First-principles data

Calculations on CuNbI6 in P2/m (anion: I) with r2SCAN+rVV10 yield a ΔE_rxn for hydrolytic decomposition yielding HI of 0.22 eV per H₂O.